First-principles data

rev-vdW-DF2//r²SCAN+rVV10 gives the reaction GeH3Cl(g) → GeH3* + Cl* (dissociative adsorption; the two halves go to facing atoms of two dimer rows) at whichever two nearby dimer atoms give the lowest path (bare Si and bare Si) on bare silicon (001) wafer surface, 2×1 reconstructed (surface cell area 2.36 nm²) (remark: not checked against measurements) an adsorption energy before reaction (negative if bound) of -0.67 eV.
rev-vdW-DF2//r²SCAN+rVV10 predicts that the reaction O-H* + SiH3(NiPr2) → O-SiH2(NiPr2)* + H2 (first ligand exchange) on amorphous SiO2 with 4.1 OH per nm² (1.45 nm² cell) (remark: not checked against measurements; one patch of a glass that a learned potential made) has an adsorption energy before reaction (negative if bound) of -1.14 eV.